Al₃Ni₅ in Cmmm, Clᵢ defect, cell chosen so that a < b
functional: LAK + defect scattering theory
remark: not checked against measurements; a host atom left its site as it relaxed
direction-averaged residual resistivity per atomic percent in the dilute limit: 38.9 μΩ cm per at.%

gas-phase dissociation C3H8 → nPr + H, parent molecule: propane
functional: r2SCAN-D4//ωB97X-D3(BJ)
remark: not checked against measurements
0 K bond dissociation energy: 4.06 eV

hydrogen-passivated (2×1) reconstruction of the germanium (001) surface, outside the reaction site, reaction Cl* + H* → HCl(g) (recombinative desorption) with one atom from each of two neighbouring top atoms that aren't dimerised (GeH-Cl and SnH-H), slab model with a 2.56 nm² lateral cell
functional: HSE06-D3(BJ)//r2SCAN+rVV10 with a ωB97M-V cluster correction
remark: not checked against measurements
ΔE_rxn (separated products): 0.34 eV
ΔE_r to the adsorbed product state, prior to desorption: 0.18 eV
desorption energy of the gaseous product: 0.16 eV

h-BN in P63/mmc, Sc on B's site
functional: r2SCAN+rVV10 with HSE06 band edges + a polaron self-interaction correction
remark: less sure for a partly filled d or f shell; may be too deep; the host's gap may be too narrow
(+1/0) defect level above the top of the valence band: 0.89 eV
(+1/0) defect level below the bottom of the conduction band: 4.63 eV

short-circuited Mo(110)/Pca2_1-Hf₀.₅Zr₀.₅O₂(001)/Mo(110) heterostructure, 8 cation planes thick, ordered alloy, bcc Mo strained to fit the film, abrupt single-domain model, polarization counted from cubic fluorite, with 1/6 O removed for each outermost cation at its top interface
functional: PBEsol on r2SCAN+rVV10 geometries
remark: not checked against measurements; such voltages were far off in lab checks, mostly with the wrong sign
built-in potential at zero displacement field (top minus bottom electron barrier): 0.06 V

the reaction Al(CH3CH(CH2)CH3)2Br* → Al(CH3CH(CH2)CH3)Br* + CH3CH(CH2)CH3* on Al/Sc-terminated Al3Sc(111)
functional: harmonic transition-state theory on RPBE//rev-vdW-DF2
log10 of the forward rate constant in s⁻¹ at 200 °C: 5.2
log10 of the forward rate constant in s⁻¹ at 300 °C: 6.4
log10 of the forward rate constant in s⁻¹ at 400 °C: 7.3
log10 of the reverse rate constant in s⁻¹ at 300 °C, per site at unit coverages: 5.7
log10 of the reactive sticking probability at 300 °C: -10.2

alpha-alumina, Au_Al defect, charge state -2, off-center Au, free-carrier scattering neglected, defect concentration 1×10²⁰ cm⁻³, directionally averaged
functional: PBEsol (partly with r2SCAN force constants) + T-matrix and Boltzmann transport
remark: the same calculation in r2SCAN missed its lab check on dopants that give free carriers; the defect's scattering is probably a little low
drop in κ_lat at T = 300 K: 37 %
extra thermal resistivity at T = 300 K: 16 m K/kW

gaseous As(vinyl)⁻, doublet, anion of: vinylarsenic
functional: ωB97X-D3(BJ)
As–C interatomic distance (central atom to ligand): 1.913 angstrom

non-crystalline InGaZnO₄, O atom (bonded to 1 Ga and 3 Zn; 2.62 Å from the defect) at an O vacancy holding one H (charge -1; as H on metal; the missing O was bonded to 1 In, 1 Ga and 2 Zn; nearest metals Ga at 1.7 Å, Zn at 2.0 Å, Zn at 2.4 Å, In at 3.1 Å and Ga at 3.2 Å)
functional: r2SCAN meta-GGA
remark: not checked against measurements; a learned potential made the glass; it may ionize in a larger cell; metals trap two of the electrons, and in HSE06 such forms are almost never as stable as charge +1; without the cell's charged background, about 0.2 eV higher per unit of positive charge; with the core hole its sign may differ
initial-state O 1s core-level binding energy shift relative to the O average in the defect-free film: 0.68 eV
initial-state O 1s core-level binding energy shift relative to the same atom in the defect-free structure: -0.10 eV

GaN (wurtzite), Sr content 12.5% and Hf content 12.5% of cation sites, cell and ions relaxed to zero stress, single Ga₃₆Sr₆Hf₆N₄₈ SQS cell
functional: r2SCAN meta-GGA
remark: not checked against measurements
longitudinal bulk acoustic wave velocity along the c axis, open circuit: 6.38 km/s

Si(100)-(2×1), with one Cl on each dimer atom, after replacing 5.1 Cl per nm² by F, reaction Cl(surface) + HF(g) → F(surface) + HCl(g), 1.18 nm² cell
functional: RPBE//r2SCAN+rVV10
remark: r2SCAN+rVV10 missed its lab check on metals
mean ΔE_rxn from zero up to this coverage: -0.25 eV
mean energy change of the reaction on going from 3.4 nm⁻² to this coverage: -0.21 eV

hafnium monosilicide in Pnma, (201) surface plane, outer planes as cut: Si/Si/HfSi/Hf at depths of 0.0/0.3/0.9/1.5 Å, axes: 6.9 × 3.8 × 5.2 Å
functional: r2SCAN+rVV10//rev-vdW-DF2
remark: not checked against measurements
work function Φ: 4.69 eV